First-principles data

| Compound | Space group | System | Theory | Remark | Highest-frequency Γ mode without LO–TO splitting [1/cm] |
|---|---|---|---|---|---|
| Cd3ZnO4 | P-43m | +1% biaxial strain in the (110) plane, other dimensions held | HSE06 | without LO-TO splitting | 496 |
| ordered Cs0.5Rb0.5VN2 | F-43m | -2% uniaxial strain along [110] | r²SCAN | without LO-TO splitting | 1072 |